First-principles data

AlCrRh4Ga2 (space group P4/mmm, no. 123), pressurized to 3 GPa by PBEsol => density of states within about 0.4 eV of the Fermi level 0.548 states/eV per atom, largest spin moment on one atom 2.694 μB
Y2V2O7 (space group Fd-3m), at 6 GPa by optPBE-vdW (remark: doubtful) => density of states within about 0.4 eV of the Fermi level 0.475 states/eV per atom
NbWSe2Te2 (space group P3m1), +1% biaxial strain in the (0001) plane, other dimensions held by r2SCAN (remark: doubtful: the average over energy may be far from the value at the Fermi level itself, and can even change the other way) => density of states within about 0.4 eV of the Fermi level 0.438 states/eV per atom
Fe4N3 (space group I4/mmm, no. 139), ferromagnetic by rMS-RPBEl => density of states within about 0.4 eV of the Fermi level 0.878 states/eV per atom, spin polarisation near the Fermi level -55.46 %, largest spin moment on one atom 1.978 μB
HgInGa4S8 (space group P-42m, no. 111) by BEEF-vdW => density of states within about 0.4 eV of the Fermi level 0.181 states/eV per atom
TlTeS (space group P21/c, no. 14) by r2SCAN => density of states within about 0.4 eV of the Fermi level 0.250 states/eV per atom
Fe2ZnAl (space group I4/mmm, no. 139), nonmagnetic calculation by PBEsol => density of states within about 0.4 eV of the Fermi level 1.535 states/eV per atom, energy relative to the ferromagnetic start 284.0 meV per Fe atom
Hf3ZrC2S2 (space group P-6m2), P-6m2 order with 15% unlike pairs by r2SCAN => density of states within about 0.4 eV of the Fermi level 0.200 states/eV per atom, energy relative to the P3m1 order 1.187 meV/atom
Lu8AsP3Sb4 (space group I4/mmm, no. 139) by vdW-DF-C09 => density of states within about 0.4 eV of the Fermi level 0.134 states/eV per atom
UCo6Ge6 (space group P6/mmm, no. 191), [11-20] axis strained uniaxially by +2.4% by PBEsol (remark: doubtful) => density of states within about 0.4 eV of the Fermi level 1.019 states/eV per atom, largest spin moment on one atom 1.559 μB, energy relative to the unstrained cell 5.736 meV/atom
Ti5Co2 (space group C2/c, no. 15) by HSE06 (remark: doubtful: the average over energy may be far from the value at the Fermi level itself, and can even change the other way) => density of states within about 0.4 eV of the Fermi level 0.392 states/eV per atom
FeCoMn (space group Pnma, no. 62), [010] axis strained uniaxially by +2% by PBEsol => density of states within about 0.4 eV of the Fermi level 1.279 states/eV per atom, energy relative to the unstrained cell 6.792 meV/atom, uniaxial stress, positive in tension 10.62 GPa
TaNb3Pt8 (space group Immm, no. 71) by TM => density of states within about 0.4 eV of the Fermi level 0.458 states/eV per atom
TiB12 (space group Fm-3m, no. 225) by r2SCAN => density of states within about 0.4 eV of the Fermi level 0.139 states/eV per atom, shear modulus (Hill average) 191.7 GPa, Young's modulus (Hill average) 450.3 GPa, elastic constant C11 394.0 GPa, elastic constant C12 148.8 GPa, elastic constant C44 258.7 GPa
Au8InSn2 (space group C2/m, no. 12), -2.25% (001) biaxial strain by HISS => density of states within about 0.4 eV of the Fermi level 0.272 states/eV per atom
Pt5Cu7 (space group Cm), -3% biaxial strain in the (001) plane by PBEsol => density of states within about 0.4 eV of the Fermi level 0.600 states/eV per atom, energy relative to the unstrained cell 15.63 meV/atom, mean in-plane stress, positive in tension -6.897 GPa
C18H12N2Se2 (space group P-1, no. 2), pressurized to 4 GPa by LDA => density of states within about 0.4 eV of the Fermi level 0.056 states/eV per atom
Zr3In2S6 (space group C2/m, no. 12), -2.25% (010) biaxial strain by MVS => density of states within about 0.4 eV of the Fermi level 0.368 states/eV per atom
PtIr5Al6 (space group Cmmm, no. 65) by PBEsol => density of states within about 0.4 eV of the Fermi level 0.249 states/eV per atom
V3Co4Ge2Si2 (space group Immm, no. 71) by BLYP => density of states within about 0.4 eV of the Fermi level 0.966 states/eV per atom
W2MoReSe8 (space group Imm2, no. 44) by rev-vdW-DF2 => density of states within about 0.4 eV of the Fermi level 0.225 states/eV per atom
TaNbSe (space group I4mm, no. 107) by rVV10 => density of states within about 0.4 eV of the Fermi level 0.636 states/eV per atom, energy relative to the P4mm order with 54% unlike pairs -15.62 meV/atom
Ca3Zn2Ga (space group P-3m1), +1% biaxial strain in the (10-10) plane by OFR2 => density of states within about 0.4 eV of the Fermi level 0.567 states/eV per atom
LaSbS (space group Pmmn, no. 59), fixed LaAsS cell by PBEsol (remark: doubtful) => density of states within about 0.4 eV of the Fermi level 0.102 states/eV per atom